Within r²SCAN, tetragonal KLiMgTe2 (I-4m2) is found to have a splitting between the spin-up and spin-down conduction band minima of 0.00 eV, a splitting between the lowest and next conduction bands at the conduction band minimum of 0.58 eV, a smallest separation ΔE_min to the next band for near-edge hole states of 0.20 eV, an effective hole mass mh* along the direction of smallest mass of 0.36 m0, a maximum eigenvalue of the hole effective-mass tensor of 1.60 m0 and an energy separation between the VBM and the opposite-spin valence band edge of 0.00 eV. Within a calculation of effective masses (r2SCAN on HSE06's structure, without spin-orbit coupling), Pb2SnO4 (P42/mbc) is found to have a splitting between the spin-up and spin-down conduction band minima of 0.00 eV, a splitting between the lowest and next conduction bands at the conduction band minimum of 0.29 eV, a smallest separation ΔE_min to the next band for near-edge hole states of 0.00 eV, an effective hole mass mh* along the direction of smallest mass of 1.71 m0, a maximum eigenvalue of the hole effective-mass tensor of 2.52 m0 and an energy separation between the VBM and the opposite-spin valence band edge of 0.00 eV. Within a calculation of effective masses (r2SCAN on HSE06's structure, without spin-orbit coupling), orthorhombic Be7Si11C4N14 (Pmc21) is found to have a splitting between the spin-up and spin-down conduction band minima of 0.00 eV, a splitting between the lowest and next conduction bands at the conduction band minimum of 0.12 eV, a smallest separation ΔE_min to the next band for near-edge hole states of 0.13 eV, an effective hole mass mh* along the direction of smallest mass of 0.44 m0, an energy separation between the VBM and the opposite-spin valence band edge of 0.00 eV and a vertical energy spacing from the valence band edge to the next band below of 0.21 eV. rhombohedral Pb3O2(OH)2 (R3c) was studied in r²SCAN, where its splitting between the spin-up and spin-down conduction band minima equals 0.00 eV, its splitting between the lowest and next conduction bands at the conduction band minimum equals 0.97 eV, its smallest separation ΔE_min to the next band for near-edge hole states equals 0.00 eV, its effective hole mass mh* along the direction of smallest mass equals 2.82 m0, its maximum eigenvalue of the hole effective-mass tensor equals 9.14 m0 and its energy separation between the VBM and the opposite-spin valence band edge equals 0.00 eV. ZnCN2 (I-42d) was studied in a calculation of effective masses (r2SCAN on HSE06's structure, without spin-orbit coupling), where its splitting between the spin-up and spin-down conduction band minima equals 0.00 eV, its splitting between the lowest and next conduction bands at the conduction band minimum equals 1.06 eV, its smallest separation ΔE_min to the next band for near-edge hole states equals 0.01 eV, its effective hole mass mh* along the direction of smallest mass equals 1.12 m0, its maximum eigenvalue of the hole effective-mass tensor equals 4.95 m0 and its energy separation between the VBM and the opposite-spin valence band edge equals 0.00 eV. When SiC (6H, P63mc) is measured, the hole mass is 1 m_e. orthorhombic silicon carbide (Aem2) was studied in a calculation of effective masses (r2SCAN on HSE06's structure, without spin-orbit coupling), where its splitting between the spin-up and spin-down conduction band minima equals 0.00 eV, its splitting between the lowest and next conduction bands at the conduction band minimum equals 1.34 eV, its smallest separation ΔE_min to the next band for near-edge hole states equals 0.00 eV, its effective hole mass mh* along the direction of smallest mass equals 0.96 m0, its maximum eigenvalue of the hole effective-mass tensor equals 1.35 m0 and its energy separation between the VBM and the opposite-spin valence band edge equals 0.00 eV. orthorhombic BaLaAlO4 (Pnma) was studied in a calculation of effective masses (r2SCAN on HSE06's structure, without spin-orbit coupling), where its splitting between the spin-up and spin-down conduction band minima equals 0.00 eV, its splitting between the lowest and next conduction bands at the conduction band minimum equals 0.65 eV, its smallest separation ΔE_min to the next band for near-edge hole states equals 0.00 eV, its effective hole mass mh* along the direction of smallest mass equals 1.21 m0, its energy separation between the VBM and the opposite-spin valence band edge equals 0.00 eV and its vertical energy spacing from the valence band edge to the next band below equals 0.00 eV. orthorhombic LiGa3O2N2 (Pmc21) was studied in a calculation of effective masses (r2SCAN on HSE06's structure, without spin-orbit coupling), where its splitting between the spin-up and spin-down conduction band minima equals 0.00 eV, its splitting between the lowest and next conduction bands at the conduction band minimum equals 2.04 eV, its smallest separation ΔE_min to the next band for near-edge hole states equals 0.06 eV, its effective hole mass mh* along the direction of smallest mass equals 0.39 m0, its energy separation between the VBM and the opposite-spin valence band edge equals 0.00 eV and its vertical energy spacing from the valence band edge to the next band below equals 0.14 eV. tetragonal beryllium silicon nitride (P41212) was studied in a calculation of effective masses (r2SCAN on HSE06's structure, without spin-orbit coupling), where its splitting between the spin-up and spin-down conduction band minima equals 0.00 eV, its splitting between the lowest and next conduction bands at the conduction band minimum equals 0.58 eV, its smallest separation ΔE_min to the next band for near-edge hole states equals 0.38 eV, its effective hole mass mh* along the direction of smallest mass equals 1.26 m0, its maximum eigenvalue of the hole effective-mass tensor equals 2.24 m0 and its energy separation between the VBM and the opposite-spin valence band edge equals 0.00 eV. Within r²SCAN, Na3LiPt4As4S8 (P1) is found to have a splitting between the spin-up and spin-down conduction band minima of 0.00 eV, a splitting between the lowest and next conduction bands at the conduction band minimum of 0.33 eV, a smallest separation ΔE_min to the next band for near-edge hole states of 0.01 eV, an effective hole mass mh* along the direction of smallest mass of 0.73 m0, a maximum eigenvalue of the hole effective-mass tensor of 4.36 m0 and an energy separation between the VBM and the opposite-spin valence band edge of 0.00 eV. Within a calculation of effective masses (r2SCAN on HSE06's structure, without spin-orbit coupling), hexagonal strontium oxide (P63/mmc) is found to have a splitting between the spin-up and spin-down conduction band minima of 0.00 eV, a splitting between the lowest and next conduction bands at the conduction band minimum of 0.72 eV, a smallest separation ΔE_min to the next band for near-edge hole states of 0.13 eV, an effective hole mass mh* along the direction of smallest mass of 0.69 m0, a maximum eigenvalue of the hole effective-mass tensor of 2.79 m0 and an energy separation between the VBM and the opposite-spin valence band edge of 0.00 eV. LuCuO2 (R-3m) was studied in r²SCAN, where its splitting between the spin-up and spin-down conduction band minima equals 0.00 eV, its splitting between the lowest and next conduction bands at the conduction band minimum equals 3.07 eV, its smallest separation ΔE_min to the next band for near-edge hole states equals 0.29 eV, its effective hole mass mh* along the direction of smallest mass equals 2.01 m0, its maximum eigenvalue of the hole effective-mass tensor equals 7.20 m0 and its energy separation between the VBM and the opposite-spin valence band edge equals 0.00 eV. Within a calculation of effective masses (r2SCAN on HSE06's structure, without spin-orbit coupling), orthorhombic BaLu2O4 (Pnma) is found to have a splitting between the spin-up and spin-down conduction band minima of 0.00 eV, a splitting between the lowest and next conduction bands at the conduction band minimum of 0.72 eV, a smallest separation ΔE_min to the next band for near-edge hole states of 0.00 eV, an effective hole mass mh* along the direction of smallest mass of 2.45 m0, a maximum eigenvalue of the hole effective-mass tensor of 3.31 m0 and an energy separation between the VBM and the opposite-spin valence band edge of 0.00 eV. Within a calculation of effective masses (r2SCAN on HSE06's structure, without spin-orbit coupling), orthorhombic Ca4Sb6O13 (Amm2) is found to have a splitting between the spin-up and spin-down conduction band minima of 0.00 eV, a splitting between the lowest and next conduction bands at the conduction band minimum of 1.24 eV, a smallest separation ΔE_min to the next band for near-edge hole states of 0.38 eV, an effective hole mass mh* along the direction of smallest mass of 0.73 m0, a maximum eigenvalue of the hole effective-mass tensor of 41.58 m0 and an energy separation between the VBM and the opposite-spin valence band edge of 0.00 eV.